Simulation summary

| formula | symmetry | case | method | remark | result |
|---|---|---|---|---|---|
| LuSbN2F2 | P-4m2, No. 115 | - | DFT (PBE) | - | CBM effective mass 0.26 m_0 |
| ordered K0.5Rb0.5Au | Fm-3m, No. 225 | (001) in-plane biaxial strain of -2.4% | MACE-MPA-0 (machine-learned potential) | without LO-TO splitting | maximum zone-center phonon frequency (no LO-TO splitting) 102 cm-1 |
| intermetallic Fe8Co7Ni | P4/mmm, No. 123 | (001) in-plane biaxial strain of +0.5% | DFT (PBE) | - | cell parameter a 2.862 Å; lattice constant c 22.59 Å; mass density 8.238 g/cm³; mean NN distance 2.465 Å; shortest Co–neighbor distance in the first coordination shell 2.453 Å; longest Co bond length in the first coordination shell 2.472 Å |
| Zn2SSe | P3m1 | - | mBJ | - | computed minimum vertical band gap 2.943 eV |
| Ni3CoB4 | Pm | - | DFT (PBE) | doubtful: it includes the strain energy of another functional's geometry | E_f -0.3 eV/atom |
| ordered Sc0.5Al0.5N | C2/m, No. 12 | - | PET-OMAD-S (machine-learned potential) | - | E_f -1.6 eV/atom |
| CdMn2SnO6 | P-3m1 | - | DFT (PBEsol) | - | total magnetic moment per atom 0.8 Bohr magnetons per atom |
| ordered WS1.5Te0.5 | P3m1, No. 156 | -3.6% uniaxial strain parallel to [1-100] | SevenNet-l3i5+D3(BJ) (machine-learned potential) | - | energy relative to the unstrained structure 9.241 meV atom⁻¹; longitudinal stress in uniaxial tension (+) or compression (−) -4.300 GPa |
| intermetallic VSn2 | P6422, No. 181 | +2.4% uniaxial strain parallel to [0001] | DFT (PBEsol) | - | total magnetic moment per atom 0.2 Bohr magnetons per atom |
| copper indium scandium oxide Cu2InScO4 | P-3m1, No. 164 | - | WC | - | mean atomic volume 13 Å^3/atom |
| intermetallic MnZn4 | Im-3m, No. 229 | -1% uniaxial strain parallel to [001] | DFT (PBE) | not the ground state; doubtful | DOS within ~0.4 eV of EF 0.721 states/eV per atom |
| Lu2F3Cl3 | P-6m2, No. 187 | - | DFT (PBEsol) | - | CBM effective mass 0.99 m_0 |
| HfSi2N4 | Pm, No. 6 | - | PET-OMat-S (machine-learned potential) | - | mean atomic volume 12 Å^3/atom |
| TlPbI2Br | P21/m, No. 11 | - | DFT-LDA | - | computed energy band gap 1.5 eV |
| GaAlP2 | P3m1 | - | DFT (PBE) | doubtful | CBM effective mass 0.15 m_0 |
| ordered BaZr0.5Ti0.5O3 | Pmm2, No. 25 | external pressure of 6 GPa | HSE06 hybrid DFT | - | computed minimum vertical band gap 4.269 eV |
| VFeP2S6 | C2, No. 5 | - | rVV10 | - | mean atomic volume 19 Å^3/atom |
| lead titanium tantalum oxide Pb2TiTaO6 | P4/mmm, No. 123 | -0.8% uniaxial strain parallel to [110] | MACE-MPA-0 (machine-learned potential) | - | mean atomic volume 13 Å^3/atom |
| HgMg7Te8 | Pm | - | SevenNet-0 (machine-learned potential) | - | G_Hill 11.84 GPa; polycrystalline Young's modulus (Hill) 31.99 GPa; VRH Poisson's ratio 0.351; polycrystalline longitudinal sound velocity 3.523 km/s; vt (polycrystal) 1.689 km/s; Debye temperature from elastic wave velocities 173.2 K |
| ordered MgS0.5Se0.5 | P-4m2, No. 115 | - | RPBE | - | elastic constant C33 61.55 GPa; elastic constant C44 27.53 GPa; VRH Poisson's ratio 0.318; polycrystalline longitudinal sound velocity 5.383 km/s; vt (polycrystal) 2.780 km/s; Debye temperature from elastic wave velocities 312.4 K |
| ordered In0.25Ga0.5Al0.25P | Pm, No. 6 | (010) in-plane biaxial strain of +1.5% | DFT (PBEsol) | - | mean atomic volume 22 Å^3/atom |
| silver vanadium oxide AgV5O8 | Pmna, No. 53 | - | PBE+U | - | maximum local spin moment 1.950 Bohr magnetons |
| manganese niobium molybdenum oxide Mn2NbMoO8 | Pm, No. 6 | - | DFT (PBE) | - | mean atomic volume 11 Å^3/atom |
| Hf3Zr2B4N | R3m, No. 160 | - | SevenNet-l3i5 (machine-learned potential) | - | G_Hill 92.82 GPa; polycrystalline Young's modulus (Hill) 240.2 GPa; elastic constant C11 305.6 GPa; elastic constant C12 128.4 GPa; elastic constant C13 150.0 GPa; elastic constant C33 281.1 GPa |